First-principles data

[HSE06-D3(BJ)//r²SCAN+rVV10 with a ωB97M-V cluster correction] α-cristobalite SiO2(101) with 4.9 single silanols per nm², etch step (*O)3SiF + HF(g) + H2O(g) → (*O)2SiF2 + *OH + H2O(g) (HF breaking the Si-O back bond, with H2O as the proton's relay; biaxially strained by +2%), 1.70 nm² cell (remark: not checked against measurements): co-adsorption energy of both molecules before reaction (negative if bound) = -1.24 eV, reaction energy (from the separated reactants to the separated products) = -0.02 eV, reaction energy (from the separated reactants to the adsorbed products, before desorption) = -0.59 eV
[ωB97M-V//r²SCAN+rVV10] β-Si₃N₄(0001) with 6.0 × 10^14 cm⁻² NH₂ and 6.0 × 10^14 cm⁻² NH, etch step (*N)SiF3 + HF(g) + HF(g) → *NH + HF(g) + SiF4(g) (HF breaking the last Si-N back bond, with a second HF as the proton's relay; once the site has reacted with 2 HF; the site also has a dative bond), 1.50 nm² slab cell (remark: not checked against measurements; a proton is already shared or passed in the adsorbed state; other bonds change too; the reference surface relaxed to a lower form): co-adsorption energy of both molecules before reaction (negative if bound) = -1.50 eV